triclinic CrTe$_5$ in P-1, No. 2; r²SCAN+rVV10; formation energy: -0.07 eV/atom
rhombohedral NiPdO$_2$ in R-3m, No. 166; r2SCAN meta-GGA; formation energy: -0.90 eV/atom
trigonal CrSe$_2$ in P-3m1, No. 164; vdW-DF-cx; formation energy: -0.46 eV/atom
monoclinic MoAg$_8$Ge$_7$Si$_8$P$_{24}$ in Cm, No. 8; r2SCAN meta-GGA; formation energy: -0.07 eV/atom
monoclinic Cu$_8$Zn$_{16}$Al$_8$TeS$_{31}$ in Cm, No. 8; B3LYP; formation energy: -1.04 eV/atom
tetragonal Ag$_{16}$Be$_8$SnSi$_7$Te$_{32}$ in I-4, No. 82; HSEsol; formation energy: -0.24 eV/atom
LiPdSb in P63/mmc; GGA-PBEsol; formation energy: -0.58 eV/atom
orthorhombic HfZr$_2$O in Pnna, No. 52; r²SCAN+rVV10; formation energy: -1.52 eV/atom
monoclinic Bi$_4$Te$_5$Se in C2/m, No. 12; r²SCAN+rVV10; formation energy: -0.21 eV/atom
weberite-type La$_3$TaO$_7$; r2SCAN meta-GGA; formation energy: -3.65 eV/atom
orthorhombic CdTi$_2$O$_5$ in Cmcm, No. 63; r2SCAN meta-GGA; formation energy: -2.80 eV/atom
orthorhombic BaYCuS$_3$ in Cmcm, No. 63; r²SCAN+rVV10; formation energy: -2.01 eV/atom
rhombohedral Ac$_2$SnI$_2$ in R-3m, No. 166; r2SCAN meta-GGA; formation energy: -1.44 eV/atom
Pd4Ag in R-3m; r2SCAN meta-GGA; formation energy: -0.02 eV/atom
tetragonal Ta$_5$Mo$_2$ in I4/mmm, No. 139; r2SCAN meta-GGA; formation energy: -0.13 eV/atom
keithconnite (Pd$_{20}$Te$_7$); r²SCAN+rVV10; formation energy: -0.30 eV/atom
Rh2CuZn3 in Cmmm; r2SCAN meta-GGA; formation energy: -0.40 eV/atom
Al2SnTe in I-42d; r2SCAN meta-GGA; formation energy: -0.16 eV/atom
rhombohedral Mg$_8$Mn$_3$O$_{11}$ in R-3m, No. 166; HSE06 hybrid DFT; formation energy: -2.54 eV/atom
monoclinic As$_3$Se$_2$ in C2/m, No. 12; rev-vdW-DF2; formation energy: 0.04 eV/atom
trigonal SrBi$_2$O$_6$ in P-31m, No. 162; HSEsol; formation energy: -1.38 eV/atom
Sr7Mg16CuP16 in Cm; r²SCANh; formation energy: -1.04 eV/atom
trigonal Bi$_4$As$_2$Se$_3$ in P-3m1, No. 164; rev-vdW-DF2; formation energy: -0.20 eV/atom
triclinic KGa$_2$PS$_6$ in P1, No. 1; HSE06 hybrid DFT; formation energy: -0.78 eV/atom
NaGaTe2 in I4/mcm; r²SCAN+rVV10; formation energy: -0.71 eV/atom
FeB-type YNi; r2SCAN meta-GGA; formation energy: -0.37 eV/atom
orthorhombic RbPtSi in Pnma, No. 62; r2SCAN meta-GGA; formation energy: -0.43 eV/atom
fcc Sc; r2SCAN meta-GGA; formation energy: 0.07 eV/atom
rhombohedral ZnSnBiAs in R3m, No. 160; r²SCAN+rVV10; formation energy: 0.03 eV/atom
Zr4Sn2CN in Pmma; r2SCAN meta-GGA; formation energy: -1.06 eV/atom
Ra2ZrS4 in I4/mmm; r2SCAN meta-GGA; formation energy: -2.19 eV/atom
tetragonal Cs$_4$Ca$_3$F$_{10}$ in I4/mmm, No. 139; r2SCAN meta-GGA; formation energy: -3.64 eV/atom